DFT results

rSCAN gives the (010) surface of SnGe3Se3Te (space group Cm) (10.1 Å film) (remark: doubtful: it includes the strain energy of another functional's geometry) a surface energy γ of 0.29 J/m².